{"compound": "C₄H₁₆Cl₆N₂Ti", "space_group": "Pnnm", "method": "r2SCAN+rVV10 shifted to the HSE06 gap", "refractive index at 589 nm for light polarized along a": 1.79, "RI at 589 nm (along b)": 1.80, "refractive index n in the crystallographic c direction at λ = 589 nm": 1.81}
{"compound": "BiCaKF₆", "space_group": "P-6", "method": "r2SCAN shifted to the HSE06 gap+SOC", "RI at 589 nm (polarization ⊥ c)": 1.69, "refractive index n in the crystallographic c direction at λ = 589 nm": 1.71}
{"compound": "Bi₂Pb₄S₇", "space_group": "R-3m", "method": "r2SCAN shifted to the HSE06 gap+SOC", "RI at 589 nm (polarization ⊥ c)": 4.54, "refractive index n in the crystallographic c direction at λ = 589 nm": 4.42}
{"compound": "YDy₂Cs₃Te₆", "space_group": "C2/m", "method": "r2SCAN+rVV10 shifted to the HSE06 gap", "refractive index at 589 nm normal to the ab plane": 2.61, "refractive index at 589 nm for light polarized along a": 2.81, "RI at 589 nm (along b)": 2.81}